When the boron-nitrogen pair (BC–NC) in 4H-silicon carbide (4H polytype, charge +1, spin 1/2, on the hexagonal site of C and the quasi-cubic site of C, about C1 symmetry, nucleus: C with 4 Si at 1.88 to 1.93 Å, 3.06 Å from the atom with the most spin) is calculated with PBEsol on HSE06 geometries, the isotropic ¹³C hyperfine coupling constant is 9.56 MHz, the b(¹³C) (where A∥ = a + 2b) is 8.65 MHz and the spin-up minus spin-down electron count in the atom's Voronoi cell is 0.081 electrons.
When an oxygen vacancy (VO) in α-alumina (R3̄c) (net magnetization 1 μB (q = -1), 0 μB (q = -2)) is calculated with HISS (remark: one charge is never the lowest (negative U); such values missed their lab check), the emission linewidth at 0 K for hole capture by the -2 charge state is 0.73 eV.